Computed values

Ti self-diffusion in bulk hcp Ti by DFT (PBEsol) (remark: the same calculation in r2SCAN missed its lab check) → migration barrier of the Ti self-interstitial 0.28 eV